We ran r²SCAN on τ-manganese aluminum in #123 and found that its a-axis length is 2.719 angstrom, its length of lattice vector c is 3.623 angstrom, its crystal density is 5.080 g cm⁻³ and its ⟨dNN⟩ is 2.641 angstrom. Measurements on MnAl (P4/mmm) find a = 2.77, c = 3.54 Å (τ, tetragonally distorted CsCl type). Measurements on MnAl (τ (L1_0), P4/mmm) find a density of 5.2 g/cm³.